First-principles data

| Formula | Symmetry | Case | Method | Remark | Fermi contact hyperfine parameter a of ¹¹⁵In [MHz] | ¹¹⁵In anisotropic HF coupling A_aniso (A∥ = A_iso + 2A_aniso) [MHz] |
|---|---|---|---|---|---|---|
| bixbyite In2O3 | Ia-3 | Ga on In's site next to Mg on In's site, charge 0, spin 1/2, on the In site with 6 O at a mean 2.18 Å and the In site with 6 O at a mean 2.19 Å, about C1 symmetry, nucleus: In with 6 O at 2.13 to 2.29 Å, 4.7 Å from the atom with the most spin | PBEsol on HSE06 geometries | a lower, rearranged state exists; the isotropic part lacks core polarization | -79.6 | 4.40 |
| zinc-blende indium phosphide | F-43m, cubic | substitutional Fe impurity at the In site (Fe_In), charge -1, spin 2, about D2d symmetry, nucleus: In with 4 P at 2.54 to 2.57 Å, 4.13 Å from the atom with the most spin, mean of 8 alike | r2SCAN on HSE06 geometries | the isotropic part lacks core polarization; in a test radical the isotropic part was over 25% off the all-electron value | 7.31 | 0.74 |